Computed values

With MACE-MPA-0 (machine-learned potential), we obtain for Ti3NbCo4Si4 in Pm a shear sound speed (polycrystalline) of 3.125 km s⁻¹ and a θD from the mean sound velocity of 427.6 K.
With PET-OMAD-S (machine-learned potential), we obtain for Ga8Al4AsPSb10 in Cm an E_f of -0.13 eV atom⁻¹.
Calculations on a neutral La-site vacancy (VLa) in LaIrRhSnP in P4/nmm (30 atoms per supercell) with OFR2 yield a DOS near EF (about ±0.4 eV) of 0.508 states/eV per atom.
With PBEsol+DMFT, we obtain for LaY2Mn4Sn4 in Immm a calculated energy band gap of 0.00 eV.
Calculations on K2NaNbO4 in I-4 with GGA-PBEsol (remark: without LO-TO splitting) yield an ω_max(Γ) of 804 cm⁻¹.
Calculations on the La3Ag2Zn (101) surface in P4/mmm (10.6 Å slab) with PET-MAD-S 1.6 (machine-learned potential) yield a surface formation energy of 1.00 J m⁻².
With GGA-PBEsol, we obtain for a neutral Pd-on-Zr antisite defect (PdZr) (5-fold site) in HfZr2Pd4As4 in P1 (33-atom host supercell, chemical potentials taken from the elemental phases) a defect formation energy of 2.76 eV.
With HSE, we obtain for a neutral Se-site vacancy (VSe) (next to 2 Pt and 1 Te) in a sheet of PtTeSe4 (36 atoms per supercell) a valence band maximum below the vacuum level of 5.36 eV.
With BEEF-vdW, we obtain for the (101) surface of Hf4NbZn5 in P4/mmm (9.8 Å film) a DOS near EF (about ±0.2 eV) of 0.927 states/eV per atom.
With PBEsol+DMFT, we obtain for a neutral Ga-on-Au antisite defect (GaAu) in TiAu2Ga in P4/mmm (32 atoms per supercell) a largest local d moment surviving at long times in the paramagnet of 0.509 Bohr magnetons and a largest equal-time local magnetic moment of any d shell of 1.696 Bohr magnetons.
Calculations on Te on the P site (TeP) (site 2 of 3) in In6N2P3Sb in Pm (1 out of 6) with PET-OMat-S (machine-learned potential) yield a substitution energy of 0.13 eV.
With r²SCAN, we obtain for Ni9Ga3B2C in P-3m1 a theoretical density of 7.968 g cm⁻³, an avg. NN distance rNN of 2.026 Å, a unit-cell edge length a of 5.322 Å, a unit-cell parameter c of 6.550 Å, a mean C–neighbor distance (6 nearest neighbors) of 1.854 Å and a mean B–neighbor distance (6 nearest neighbors) of 1.900 Å.